According to DFT (PBEsol), rs-SrO (16-f.u. supercell, 1 Sr replaced with Ba) (stress-free, space group Im-3m, pseudocubic axes a ≤ b ≤ c) (remark: not checked against measurements) has an a of 5.150 Å, a b-axis length of 5.150 Å, a lattice parameter c of 5.150 Å and a unit-cell volume per formula unit (V/Z) of 34.15 Å3.
At the DFT (r2SCAN) level, Zn-doped zinc-blende BeO (33.3% of cations replaced) (stress-free, one quasi-random Be32Zn16O48 cell) (remark: not checked against measurements) shows a lattice constant a of 4.049 Å.
According to RPBE, Pd2Si (P-62m) (Fe2P-type structure) has an a of 6.570 Å and a lattice parameter c of 3.543 Å. As measured, it has a = 6.48, c = 3.42 Å (C22).
At the r2SCAN+rVV10 level, cation–anion codoped Pca2₁ ZrO2 (Y on 3.12% of cation sites, Cl on 1.56% of anion sites) (stress-free, one quasi-random Zr31YO63Cl cell) (remark: not checked against measurements) shows a lattice constant a of 5.294 Å, a b-axis lattice constant of 5.087 Å and a lattice constant c of 5.102 Å.
At the DFT (LDA) level, wurtzite GaN containing 8.33 at.% chromium relative to total cations (stress-free, one quasi-random Ga44Cr4N48 cell) (remark: not checked against measurements) shows a lattice constant a of 3.154 Å and a lattice constant c of 5.142 Å.
According to DFT (LDA), cubic zinc-blende GaN with 4.17% of the cations substituted by Be and 4.17% by Zr (stress-free, one quasi-random Ga44Be2Zr2N48 cell) (remark: not checked against measurements) has a lattice constant a of 4.458 Å.
According to DFT (PBEsol), layered hexagonal (held flat) GaN with Ca on 8.33% of the cation sites and Ti on 8.33% of the cation sites (clamped to the wurtzite phase's (0001) plane at +2% biaxial strain, one quasi-random Ga40Ca4Ti4N48 cell) (remark: not checked against measurements) has a lattice constant a of 3.307 Å and a lattice constant c of 4.779 Å.
According to DFT (PBEsol), Sr-doped rocksalt Zn0.67Mg0.33O with 4.17% of the cation sites substituted (stress-free, one quasi-random Zn30Mg16Sr2O48 cell) (remark: not checked against measurements) has a lattice constant a of 4.291 Å.
At the DFT (PBEsol) level, NaTaO3 perovskite ((111) film at -2% biaxial strain, space group P21/c, pseudocubic axes a ≤ b ≤ c) (remark: not checked against measurements) shows an a of 3.850 Å, a b-axis length of 3.863 Å, a lattice parameter c of 3.863 Å, a unit-cell volume per formula unit (V/Z) of 57.39 Å3, a mean bridging-anion bond angle between neighbouring octahedra of 155.3 degrees and a maximum angular distortion of the unit cell from 90° of 1.5 degrees.
At the DFT (r2SCAN) level, polar o-Hf0.5Zr0.5O2 co-doped on the cation sublattice with Y (3.12%) and P (3.12%) (stress-free, one quasi-random Hf15Zr15YPO64 cell) (remark: not checked against measurements) shows a lattice constant a of 5.284 Å, a b-axis lattice constant of 5.058 Å and a lattice constant c of 5.099 Å.
According to DFT (PBEsol), B1-phase GaN with Li occupying 4.17% and Si occupying 8.33% of cation sites (stress-free, one quasi-random Ga42Si4Li2N48 cell) (remark: not checked against measurements) has a lattice constant a of 4.201 Å.
According to r2SCAN+rVV10, nonpolar layered hexagonal AlN in which the layers are held flat and yttrium substitutes for 16.7% of all cations while occupying only alternate basal layers (stress-free, Al40Y8N48 cell) (remark: not checked against measurements) has a lattice constant a of 3.410 Å and a lattice constant c of 4.363 Å.
At the r2SCAN+rVV10 level, a (101) superlattice of rutile TiO2 and SnO2 (3 and 1 cation planes in turn, stress-free, space group Pc, the ideal rutile cell's axes) (remark: not checked against measurements; the rutile cell can't hold a distortion that may lower it) shows an a of 4.625 Å, a b-axis length of 4.635 Å, a lattice parameter c of 3.025 Å, a unit-cell volume per formula unit (V/Z) of 32.42 Å3 and a maximum angular distortion of the unit cell from 90° of 0.1 degrees.
At the r2SCAN+rVV10 level, cubic zinc-blende ZnO with 16.7% of the cations substituted by Li and 16.7% by In (stress-free, one quasi-random Zn32Li8In8O48 cell) (remark: not checked against measurements) shows a lattice constant a of 4.581 Å.
At the DFT (LDA) level, layered hexagonal ZnO alloyed with Be (25% of the cation sublattice), flat layers imposed (clamped to the wurtzite phase's (0001) plane at -2% biaxial strain, one quasi-random Zn36Be12O48 cell) (remark: not checked against measurements) shows a lattice constant a of 2.993 Å and a lattice constant c of 5.401 Å.